1. Y2Pd4InGe3 in C222, substitutional La on the Y site (La_Y), sublattice concentration 1/6: r²SCAN density of states within about 0.4 eV of the Fermi energy 0.529 states/eV per atom
2. Fe6Co3Pt4Ni3 in Cmmm, substitutional Cr on the Fe site (Cr_Fe) (next to 2 Co, 4 Fe, 2 Ni and 4 Pt), sublattice concentration 1/12: r²SCAN substitutional energy 0.72 eV
3. LaZnAs2(100) surface in P4/nmm, d_slab = 4.1 Å: rev-vdW-DF2 work function 4.42 eV
4. Ru2Al3(101) surface in I4/mmm, d_slab = 6.0 Å: BLYP density of states within about 0.2 eV of the Fermi energy 0.601 states/eV per atom
5. ZrTi2Co6P6 in Fmmm: optPBE-vdW calculated bandgap energy 0.00 eV
6. UO3(100) surface in P212121, d_slab = 10.4 Å: HLE16 E_vac − E_VBM 8.97 eV
7. hexagonal ZnIn2S4 in P-3m1, Pb substituting for In (6-fold site), 1 in 12: HSE06+D3(BJ) largest local spin magnetic moment μ_spin 0.158 μB
8. Sn3S2SeTe3 in R3: r2SCAN+D3(BJ) theoretical density 5.769 g/cc, average nearest-neighbour interatomic distance 2.740 angstrom, unit-cell parameter a 6.789 angstrom, lattice parameter c 19.08 angstrom, mean Sn–neighbor distance (6 nearest neighbors) 2.792 angstrom
9. CaPd2SiP(100) surface in I4mm, d_slab = 6.2 Å: GGA-PBEsol average nearest-neighbour interatomic distance 2.462 angstrom, slab thickness between the outermost nuclei 4.439 angstrom, shortest interatomic distance 2.257 angstrom
10. Ag9Cu(110) surface in P4/mmm, d_slab = 6.1 Å: r²SCAN density of states within about 0.2 eV of the Fermi energy 0.266 states/eV per atom
11. CoCu2 in P2/m: r²SCAN density of states within about 0.2 eV of the Fermi energy 0.558 states/eV per atom, near-EF spin polarization -49.37 %, largest local spin magnetic moment μ_spin 1.928 μB
12. Mg2Pt5As2 in P4/mmm: DFT-LDA density of states within about 0.4 eV of the Fermi energy 0.350 states/eV per atom
13. BaWO4 in C2/c, substitutional Ge on the W site (Ge_W), sublattice concentration 1/4: DD-RSH-CAM (remark: doubtful) calculated widest band gap in the vicinity of the Fermi level 5.082 eV
14. MoCoGa in I4mm, neutral vacant Ga site (Va_Ga), 27 atoms/cell: HSE density of states within about 0.4 eV of the Fermi energy 0.369 states/eV per atom, near-EF spin polarization -32.18 %, largest local spin magnetic moment μ_spin 1.811 μB
15. HfSeTe in P3m1: HSE06+D3(BJ) density of states within about 0.4 eV of the Fermi energy 0.130 states/eV per atom
16. HfAuN in Pmmn: r2SCAN+SOC atomic volume 15.9 A^3/atom